Computed values

Within DFT-r2SCAN, a (10-10)-oriented surface of La2Cu3Al intermetallic (space group P63/mmc, no. 194) (film 14.4 angstroms in thickness) is found to have a mean NN distance of 2.698 Å, a distance between the top and bottom atomic planes of the slab of 13.13 Å and a shortest interatomic distance of 2.470 Å. The (11-20) surface of CsIBr2 (space group R-3m) (12.8 Å film) was studied in DFT-HSE06, where its mean NN distance equals 2.975 Å, its distance between the top and bottom atomic planes of the slab equals 10.42 Å and its shortest interatomic distance equals 2.698 Å.